Simulation summary

With r²SCAN+rVV10, we obtain for Rb2NaLiTe2 (space group #72) an average Rb Bader charge of 0.76 e, an average Na Bader charge of 0.81 e, an average Li Bader charge of 0.88 e and an average Te Bader charge of -1.60 e. With r²SCAN+rVV10, we obtain for CeOI (space group #129) a formation enthalpy of -2.99 eV per atom. With DFT-r2SCAN, we obtain for BaSi7N10 (space group #7) an average Bader volume per Ba atom of 25.9 Å^3, an average Bader volume per Si atom of 3.2 Å^3 and an average Bader volume per N atom of 16.5 Å^3. Calculations on Hf5In3P (space group #193) with DFT-r2SCAN yield a Re εr at 633 nm wavelength of 3.0 and an imaginary dielectric function ε2(633 nm) of 21. Calculations on Nb2Pd3Se8 (space group #55) with DFT-r2SCAN yield an elastic stiffness C44 of 9.5 GPa, an elastic stiffness C55 of 13.0 GPa and an elastic stiffness C66 of 26.5 GPa. Calculations on Na2LiIrH6 (space group P-3m1) with r²SCAN shifted to the HSE06 gap yield a direct absorption edge (α = 1 μm⁻¹) of 5.00 eV, a calculated optical absorption onset relative to Eg of 0.42 eV, a direct absorption edge (α = 10 μm⁻¹) of 6.16 eV, a coefficient of direct absorption for 589 nm light of 0.00 per μm and a η_max of an ideal 0.5 μm thick solar cell (direct transitions only) of 0.0 %. Calculations on SrHfGeO5 (space group C2/c) with r²SCAN shifted to the HSE06 gap yield a direct absorption edge (α = 1 μm⁻¹) of 5.81 eV, a calculated optical absorption onset relative to Eg of 0.34 eV, a direct absorption edge (α = 10 μm⁻¹) of 6.77 eV, a coefficient of direct absorption for 589 nm light of 0.00 per μm and a η_max of an ideal 0.5 μm thick solar cell (direct transitions only) of 0.0 %. Calculations on La3IrAu (space group P-1) with DFT-r2SCAN yield a g(EF) of 0.73 per eV per atom.